Computed values

gas-phase ion-pair formation e⁻ + SnCl3(NMe2) → SnCl3⁻ + NMe2⁺ + e⁻
functional: ωB97M-V//ωB97X-D3(BJ)
remark: not checked against measurements; a ground state's spin is unsure; the ion is taken intact, though it has a lower isomer
thermodynamic threshold energy at 0 K: 7.21 eV

ionizing electron–CoF(NH₂) collision producing CoF + NH₂⁺ + 2e in the gas phase
functional: PBE0-D3(BJ)//ωB97X-D3(BJ)
remark: not checked against measurements; a ground state's spin is unsure
thermodynamic threshold energy at 0 K: 14.63 eV

ionizing collision of an electron with a free SBr₂ molecule producing SBr + Br⁺ + 2e
functional: CCSD(T)//ωB97X-D3(BJ)
remark: not checked against measurements
thermodynamic threshold energy at 0 K: 13.68 eV

gas-phase dissociative ionization e⁻ + AsCl2(OtBu) → AsCl2 + OtBu⁺ (rearranged) + 2 e⁻
functional: r2SCAN-D4//ωB97X-D3(BJ)
remark: not checked against measurements
thermodynamic threshold energy at 0 K: 8.87 eV

reaction WCl₅(AsH₃)(g) + e⁻ → WCl₄(AsH₃)⁻(g) + Cl(g)
functional: B2GP-PLYP-D3(BJ)//ωB97X-D3(BJ)
remark: not checked against measurements
thermodynamic threshold energy at 0 K: 0.71 eV

gas-phase dissociative ionization e⁻ + Zr(NEt2)4 → Zr(NEt2)3 + NEt2⁺ (rearranged) + 2 e⁻
functional: PBE0-D3(BJ)//ωB97X-D3(BJ)
remark: not checked against measurements
thermodynamic threshold energy at 0 K: 8.80 eV

the gas-phase ion-pair formation e⁻ + SnFCl → SnCl⁺ + F⁻ + e⁻
functional: r2SCAN-D4//ωB97X-D3(BJ)
remark: not checked against measurements
thermodynamic threshold energy at 0 K: 9.07 eV

gas-phase dissociative ionization e⁻ + GaCl2(NEt2) → GaCl(NEt2)⁺ + Cl + 2 e⁻
functional: ωB97M-V//ωB97X-D3(BJ)
remark: not checked against measurements
thermodynamic threshold energy at 0 K: 11.04 eV

the gas-phase dissociative ionization e⁻ + P(SH)3 → P(SH)2 + SH⁺ + 2 e⁻
functional: PBE0-D3(BJ)//ωB97X-D3(BJ)
remark: not checked against measurements
thermodynamic threshold energy at 0 K: 12.93 eV

the gas-phase ion-pair formation e⁻ + SiBr(OMe)2 → SiBr(OMe)⁻ + OCH3⁺ (rearranged) + e⁻
functional: PBE0-D3(BJ)//ωB97X-D3(BJ)
remark: not checked against measurements
thermodynamic threshold energy at 0 K: 9.49 eV

the gas-phase dissociative ionization e⁻ + GeH3(iPr) → GeH3 + iPr⁺ + 2 e⁻
functional: B2GP-PLYP-D3(BJ)//ωB97X-D3(BJ)
remark: not checked against measurements
thermodynamic threshold energy at 0 K: 10.36 eV

gas-phase DI channel e⁻ + AsH₂I → 2e⁻ + AsHI⁺ + H
functional: ωB97M-V//ωB97X-D3(BJ)
remark: not checked against measurements
thermodynamic threshold energy at 0 K: 11.42 eV